Calculated properties

CdSr₄O₅ in C2/m, #12; DFT (PBEsol); electron effective mass m*: 0.36 mₑ